Calculations on Mg₃SeO₂ (Cmc2₁) with PBEsol (remark: doubtful: the cell and its end members may not have kept one structure) yield a mixing enthalpy with respect to P63mc MgSe and P63mc MgO of 24.02 meV atom⁻¹.